Q: What does RPBE give for the (101) surface of LaNiCu [Pnma]?
A: The adsorption energy of N by RPBE is -0.66 eV.

Task: estimate the RPBE result for BeAl4As4Te [Imm2].
Answer: adsorption energy of N by RPBE 0.82 eV